Simulation summary

AgN2NaO4 (space group Cm, no. 8)
functional: GGA-PBE
G_VRH: 6.97 GPa
polycrystalline Young's modulus (Hill): 17.90 GPa
Poisson's ratio (Hill): 0.284

CCr6Cu2N (space group Fm-3m, no. 225)
functional: r²SCAN
remark: doubtful: the cell and its end members may not have kept one structure
enthalpy of mixing ΔH_mix from the Pm-3m end members Cr3CuN and Cr3CuC: 1.752 meV/atom

m-GaTe, sheet, 2 monolayers
functional: DFT-LDA
direction-averaged hole mass m_h (harmonic mean): 0.454 m0

Ge3Si5 (space group C2/c), neutral Ge-on-Si antisite (site 3 of 3), 32-atom cell
functional: GGA-PBE
calculated largest E_g near the Fermi energy: 0.579 eV
calculated ε(lowest unoccupied) − ε(highest occupied): 0.579 eV

tetragonal OSn, sheet, 3 monolayers
functional: DFT-LDA
cleaving energy: 0.6 J/m²

ε-InSe (space group P-6m2, no. 187), sheet, 3 monolayers
functional: PBE+D3(BJ)
electron effective mass: 0.14 m0

SeSn2Te (space group R-3m, no. 166), (11-20) surface plane, d_slab = 4.3 Å
functional: GGA-PBEsol
nearest-neighbor distance averaged over all atoms: 2.792 Å
film thickness measured between the outermost atomic centers: 2.132 Å
shortest interatomic distance: 2.740 Å

GaInSe2, cadmium on the indium site in a sheet, doped with 25% cadmium
functional: PBE+D3(BJ)
remark: doubtful: the moment doesn't fit the electron count, so bands are partly filled on this k-mesh
cell spin magnetic moment: 0.875 Bohr magnetons
largest atomic spin magnetic moment: 0.072 Bohr magnetons

InGaS2, Pb substituting for Ga in a sheet, 1 in 9
functional: r²SCAN
remark: doubtful
valence band maximum below the vacuum level: 5.4 eV

Al3GaO6 (space group Pm)
functional: GGA-PBEsol
direction-averaged optical dielectric constant: 3.561
n_∞ (orientational average): 1.887

AsMo2P3 (space group Cm, no. 8)
functional: optB88-vdW
near-Fermi-level density of states (DOS, window half-width ≈ 0.4 eV): 0.327 states/eV per atom

Al2GaLi3S6 (space group C2, no. 5)
functional: r2SCAN+D3(BJ)-ATM
electron effective mass: 0.29 m0